Simulation summary

Formula, Theory, Hirshfeld charge on the Ru in the first reactant [e], P-H distance (reacting bond in the second reactant) [Å], P-H Mayer bond order (reacting bond in the second reactant), Hirshfeld charge on the P in the second reactant [e]
formation of RuH(PH2)(CO)3 from Ru(CO)3 and PH3 by gas-phase oxidative addition, ωB97X-D3(BJ), 0.20, 1.42, 0.98, 0.02